Simulation summary

Pb6S2Te3Se (Cm) was studied in HSE06 hybrid DFT (remark: doubtful: it includes the strain energy of another functional's geometry), where its energy of mixing from Pb3STe2 and Pb3SSe2 in the P-3m1 structure equals 5.930 meV/atom.